According to PBEsol + non-self-consistent spin-orbit coupling on rescaled r2SCAN geometries, a freestanding 0.94 nm thick membrane with (110) surface orientation, made of cubic columbium (Nb) [Im$\bar{3}$m, cubic] (4 ML, T = 300 K, I ∥ [001]) (remark: not checked against measurements) has a ballistic conductance per unit width of 20.2 G₀/nm, a ballistic conductance per unit cross-sectional area of 1.69 ×10¹⁵ S/m², a ballistic conductance per unit area normalised by its bulk value of 0.855 and a conductivity ratio σ/σ$_{bulk}$ assuming equal, constant relaxation times of 0.796. At the r2SCAN+rVV10 level, C-doped polar orthorhombic ZrO$_{2}$ (Pca2₁) with C on 3.12% of cation sites (fully relaxed at zero stress, one Zr$_{31}$CO$_{64}$ special quasirandom structure, uniform switching path that exchanges the polar and spacer layers) (remark: this method missed its lab check; real films switch at far lower fields) shows an ideal coercive field from the steepest point of the switching energy profile, forward of 10.1 MV/cm and an intrinsic coercive field from the maximum slope of the switching path, backward of 4.9 MV/cm.